We ran LDA on YGaN₂ (space group No. 156) and found that its B_0 is 138 GPa.
When BaPb₂C₂O₆F₂ (space group No. 166) (-2.25% (101̄0) biaxial strain, out-of-plane dimension fixed) is calculated with HSE06@PBE, the theoretical bandgap is 5.2 eV.
We ran PBEsol on PbTi₂SnO₆ (space group No. 123) and found that its unit-cell parameter a is 3.910 Å, its c-axis lattice parameter is 7.819 Å, its D_calc is 7.190 g cm⁻³, its mean nearest-neighbour distance is 2.114 Å, its min. Pb–1NN distance is 2.765 Å and its longest Pb–X distance (X = first-shell neighbor) is 2.777 Å.
When TeSnO₄ (space group No. 65) is calculated with PBEsol, the volume per atom is 13 Å³/atom.
We ran PET-OMat-S (machine-learned potential) on WAl (space group Cmme) and found that its volume per atom is 16 Å³/atom.
When MgZn₂O₃ (space group No. 156) (P3m1 chemical order, 17% hetero-pairs) is calculated with PBE, the ΔE_f is -1.8 eV/atom.
When Ge₂In₂STe₄ (space group No. 8) is calculated with LDA, the volume per atom is 27 Å³/atom.
We ran MS2 on Ti₂NbCo₈Cu (space group No. 25) and found that its mean density of states in a window of roughly ±0.4 eV centred on E_F is 1.244 states/eV per atom.
When tin(IV) oxide (SnO₂) (space group No. 154) is calculated with PBE, the unit-cell parameter a is 5.466 Å, the c-axis lattice parameter is 6.381 Å, the D_calc is 4.547 g cm⁻³ and the mean nearest-neighbour distance is 1.971 Å. In experiments on SnO2 (P42/mnm), the density is 6.99 g/cm³.
We ran PBE on ScGa3O6 (space group R3) and found that its m_h* (harmonic average over directions) is 1.937 m_e.
We ran PBE on Si₅C₃Ge₂ (space group No. 160) (ε_biax = +3% in the (0001) plane) and found that its volume per atom is 14 Å³/atom.
We ran LDA on W₃MoO₁₂ (space group No. 123) (ε_biax = -1% in the (110) plane) and found that its unit-cell parameter a is 7.564 Å, its c-axis lattice parameter is 3.748 Å, its D_calc is 6.502 g cm⁻³, its mean nearest-neighbour distance is 1.881 Å, its min. O–1NN distance is 1.874 Å and its longest O–X distance (X = first-shell neighbor) is 1.897 Å.
When YNiO3 (space group Pm-3m) (at 3 GPa) is calculated with PBE, the mean density of states in a window of roughly ±0.2 eV centred on E_F is 0.220 states/eV per atom.
When SnSiS4 (space group Fmm2) is calculated with MACE-MPA-0 (machine-learned potential), the volume per atom is 30 Å³/atom.
We ran PBE on TaNbP₂ (space group No. 187) and found that its mean density of states in a window of roughly ±0.2 eV centred on E_F is 0.186 states/eV per atom.
When WMo₃S₄Se₄ (space group No. 156) is calculated with PBE0@PBE, the theoretical lowest direct bandgap is 2.106 eV.
We ran PET-OMAD-S+D3(BJ) (machine-learned potential) on LiCuO₂ (space group No. 12) (at 5 GPa) (remark: without LO-TO splitting) and found that its highest-frequency Γ mode without LO–TO splitting is 656 1/cm.
When Hg₂Zn₃SeTe₄ (space group No. 44) (ε_biax = +1.5% in the (001) plane) is calculated with Stillinger-Weber (force field), the strain energy is 2.466 meV per atom and the half-trace of the in-plane stress tensor (compression negative) is 0.915 GPa.
When Li₄CaN₂ (space group No. 141) is calculated with PBE+D3(BJ), the theoretical lowest direct bandgap is 1.609 eV.
We ran LDA on NaLaZr₂O₆ (space group No. 123) and found that its volume per atom is 13 Å³/atom.
We ran PBE on Ga₂PBi (space group No. 160) (under uniaxial strain of -1% in the [0001] direction) and found that its unit-cell parameter a is 4.220 Å, its c-axis lattice parameter is 20.78 Å, its D_calc is 5.898 g cm⁻³, its mean nearest-neighbour distance is 2.486 Å, its min. Ga–1NN distance is 2.369 Å and its longest Ga–X distance (X = first-shell neighbor) is 2.778 Å.
When SrCdHf₂O₆ (space group No. 225) is calculated with SCAN, the volume per atom is 13 Å³/atom.
When HfZrVN₃ (space group No. 156) is calculated with r²SCAN+D3(BJ)-ATM (remark: doubtful), the mean density of states in a window of roughly ±0.2 eV centred on E_F is 0.485 states/eV per atom.
When Hg₆SSe₂Te₃ (space group No. 156) is calculated with LAK, the volume per atom is 34 Å³/atom.
We ran vdW-DF-C09 on Cu3Co (space group P4/mmm) and found that its ΔE_f is 0.2 eV/atom.
We ran CHGNet 0.3.0 (machine-learned potential) on wurtzite aluminum monophosphide and found that its B_0 is 82 GPa. In the lab, AlP (F-43m) shows a bulk modulus of 95 GPa.
We ran PET-OMAD-S (machine-learned potential) on Sc₃In₂N₅ (space group No. 139) and found that its ΔE_f is -1.1 eV/atom.
We ran PBEsol on BaSrPb₂O₆ (space group No. 51) (Pmma chemical order, 67% hetero-pairs) and found that its CBM effective mass is 0.47 m_e.
When MnFePtNi (space group No. 65) is calculated with LDA (VWN), the total magnetic moment per atom is 1.5 μ_B/atom.
We ran PET-OMat-S (machine-learned potential) on Ca₃AsSb (space group No. 221) (under uniaxial strain of -1.2% in the [110] direction) and found that its lowest q = 0 optical phonon frequency ν_opt (minus sign if imaginary) is -61.29 1/cm.
When CoPdSi₂ (space group No. 4) (keeping the CoNiSi₂ lattice) is calculated with PBE, the theoretical bandgap is 0.0 eV.
We ran rVV10 on Ge₄STeSe₂ (space group No. 6) (ε_biax = -1.5% in the (001) plane) and found that its unit-cell parameter a is 4.505 Å, its lattice constant b is 3.911 Å, its c-axis lattice parameter is 11.41 Å, its D_calc is 5.024 g cm⁻³, its mean nearest-neighbour distance is 2.583 Å and its min. Te–1NN distance is 2.766 Å.